Simulation summary

With DFT (r2SCAN), we obtain for body-centered cubic V a K0 of 193 GPa. In experiments on it, the bulk modulus is 154 GPa (isothermal, K' fixed at ultrasonic value, high-pressure X-ray diffraction).

Calculations on Rh3Al5 (P4mm) (on the lattice of Ag3Al5) with DFT (PBEsol) yield an electronic DOS in a window of about ±0.2 eV centered on the Fermi energy of 0.481 states/eV per atom.

With hybrid DFT (HSE06), we obtain for Ti6AgSn2 (P-62m) a mean atomic volume of 18.1 Å³/atom.

With DFT (PBEsol), we obtain for ordered Sr0.75Ca0.25S (P4/mmm) a hole effective mass mh* harmonically averaged over directions of 0.497 mₑ, a GH of 35.92 GPa, an aggregate Young's modulus Y (VRH) of 88.48 GPa, a C11 of 99.93 GPa and a C12 of 45.17 GPa.